Calculated properties

Calculations on NbTi₅C₃N₃ (space group P3m1) with r2SCAN meta-GGA (remark: doubtful: it includes the strain energy of another functional's geometry) yield a heat of formation of -1.45 eV atom⁻¹.
Calculations on SnAl₃Ni₄ (space group Im-3m) with DFT (PBEsol) yield a heat of formation of -0.50 eV atom⁻¹.
With MACE-MPA-0 (machine-learned potential), we obtain for SnZrPb₂O₆ (space group P4/mmm) a heat of formation of -2.03 eV atom⁻¹.
Calculations on ScNbSi2 (space group Amm2) with DFT (PBE) yield a heat of formation of -0.41 eV atom⁻¹.
With revPBE, we obtain for ordered IrGe₀.₂₅Si₀.₇₅ (space group Pm) a heat of formation of -0.56 eV atom⁻¹.
With DFT (PBEsol), we obtain for ordered In₀.₅GaAl₀.₅O₃ (space group Cm) a heat of formation of -2.14 eV atom⁻¹.
With r2SCAN+SOC, we obtain for a sheet of Zr2S3Se (remark: doubtful: it includes the strain energy of another functional's geometry) a heat of formation of -1.75 eV atom⁻¹.
Calculations on ordered AlSb₀.₂₅As₀.₇₅ (space group P-43m) with DFT (PBEsol) yield a heat of formation of -0.33 eV atom⁻¹.
With SevenNet-l3i5 (machine-learned potential), we obtain for L12 Zn₃Ti (space group Pm-3m) a heat of formation of -0.22 eV atom⁻¹.
Calculations on AlInSc₅N₇ (space group Cm) with revTPSS (remark: doubtful: it includes the strain energy of another functional's geometry) yield a heat of formation of -1.52 eV atom⁻¹.
Calculations on V₂HfBaO₇ (space group Imma) with DFT (PBEsol) yield a heat of formation of -2.72 eV atom⁻¹.
Calculations on MgPdSr₂O₄ (space group P4/mmm) with SevenNet-0 (machine-learned potential) yield a heat of formation of -1.75 eV atom⁻¹.
Calculations on a free-standing 2D crystal of As₂Se₃ with revPBE+D3 yield a heat of formation of -0.03 eV atom⁻¹.
With vdW-DF, we obtain for ordered PtCd₀.₅Zn₀.₅ (space group P4/mmm) (remark: doubtful: it includes the strain energy of another functional's geometry) a heat of formation of -0.38 eV atom⁻¹.
With PET-OMat-S (machine-learned potential), we obtain for Fe7CoPdNi5 (space group P4mm) a heat of formation of -0.03 eV atom⁻¹.
Calculations on HgZr₄GeC₂ (space group P-6m2) with r2SCAN+rVV10 (remark: doubtful: it includes the strain energy of another functional's geometry) yield a heat of formation of -0.86 eV atom⁻¹.
With MACE-MPA-0 (machine-learned potential), we obtain for NiRu₅Ti₄ (space group P4/mmm) a heat of formation of -0.54 eV atom⁻¹.
With PBE+U, we obtain for Fe5ZnO8 (space group Cm) a heat of formation of -1.70 eV atom⁻¹.
Calculations on ordered K₀.₅Li₀.₅TaO₃ (space group R32) with DFT (PBEsol) yield a heat of formation of -2.71 eV atom⁻¹.
Calculations on Al₂GaN₃ (space group Cm) (Cm site ordering, fraction of unlike pairs = 44%) with PET-OMat-S (machine-learned potential) yield a heat of formation of -1.15 eV atom⁻¹.
With r2SCAN meta-GGA, we obtain for Ti₂WNbO₈ (space group Cm) a heat of formation of -2.84 eV atom⁻¹.
Calculations on C3Si7 (space group I-4m2) with PET-OMat-S (machine-learned potential) yield a heat of formation of 0.72 eV atom⁻¹.
Calculations on CoIrSi₂ (space group P2₁) with DFT-LDA (remark: doubtful: it includes the strain energy of another functional's geometry) yield a heat of formation of -0.65 eV atom⁻¹.
With SevenNet-0 (machine-learned potential), we obtain for Zn2SeTe (space group P3m1) a heat of formation of -0.58 eV atom⁻¹.
With PW91, we obtain for ZrSi₂CGe₂ (space group P3m1) (remark: doubtful: it includes the strain energy of another functional's geometry) a heat of formation of 0.16 eV atom⁻¹.
Calculations on AlGaBN₃ (space group Cmcm) with DFT-LDA (remark: doubtful: it includes the strain energy of another functional's geometry) yield a heat of formation of -0.80 eV atom⁻¹.
With r2SCAN+D3(BJ), we obtain for NbW₃Se₂Te₆ (space group Pm) a heat of formation of -0.29 eV atom⁻¹.
Calculations on VTiN₂ (space group R-3m) with PET-OMAD-S (machine-learned potential) yield a heat of formation of -1.57 eV atom⁻¹.
With DFT (PBE), we obtain for KLuAg8Sb4 (space group C2/m) a heat of formation of -0.16 eV atom⁻¹.
Calculations on LaPb2TaO6 (space group C2/m) with MACE-MPA-0 (machine-learned potential) yield a heat of formation of -2.48 eV atom⁻¹.
With rSCAN, we obtain for PtNiGe (space group P63/mmc) (remark: doubtful: it includes the strain energy of another functional's geometry) a heat of formation of -0.23 eV atom⁻¹.
As measured, FeSi2 (P4/mmm) has a formation enthalpy of -77.8 kJ/mol (tetragonal). With DFT (PBE), we obtain for FeSi2 (space group P4/mmm) a heat of formation of -0.39 eV atom⁻¹.